Calculated properties

Calculations on Ta3SiTe6 (space group Pnma) with r2SCAN+rVV10 yield a band centre from the Fermi level (filled shells, Te 5p) of -3.07 eV.
With r²SCAN, we obtain for TbAgAs2 (space group Pnma) a band centre from the Fermi level (filled shells, As 4p) of -2.94 eV.
Calculations on Y8Sb3AsTe4 (space group R-3m) with r2SCAN+rVV10 yield a band centre from the Fermi level (filled shells, As 4s) of -11.46 eV, an electrons per atom (filled shells, As 4p) of 4.0, a band centre from the Fermi level (filled shells, As 4p) of -3.36 eV, an electrons per atom (filled shells, Te 5s) of 1.6, a band centre from the Fermi level (filled shells, Te 5s) of -12.66 eV and an electrons per atom (filled shells, Te 5p) of 4.6.
With r2SCAN+rVV10, we obtain for EuCd2Sb2 (space group P-3m1) a band centre from the Fermi level (filled shells, Sb 5s) of -10.04 eV, an electrons per atom (filled shells, Sb 5p) of 4.3 and a band centre from the Fermi level (filled shells, Sb 5p) of -3.01 eV.
Calculations on Cu2AlSe2S (space group Cc) with r²SCAN yield a band centre from the Fermi level (filled shells, S 3p) of -3.84 eV.
With r2SCAN+rVV10, we obtain for ordered SnTe0.5Se1.5 (space group Pmn2_1) a band centre from the Fermi level (filled shells, Te 5p) of -2.14 eV, an electrons per atom (filled shells, Se 4p) of 4.4 and a band centre from the Fermi level (filled shells, Se 4p) of -2.53 eV.
Calculations on La4SnAsTe2 (space group P2/m) with r2SCAN+rVV10 yield a band centre from the Fermi level (filled shells, Sn 5p) of -1.30 eV, an electrons per atom (filled shells, As 4s) of 1.5, a band centre from the Fermi level (filled shells, As 4s) of -10.47 eV, an electrons per atom (filled shells, As 4p) of 3.8, a band centre from the Fermi level (filled shells, As 4p) of -2.47 eV and an electrons per atom (filled shells, Te 5s) of 1.6.
With r2SCAN+rVV10, we obtain for AgSn2Se3S (space group R-3m) a band centre from the Fermi level (filled shells, Se 4p) of -3.55 eV, an electrons per atom (filled shells, S 3p) of 4.6 and a band centre from the Fermi level (filled shells, S 3p) of -4.02 eV.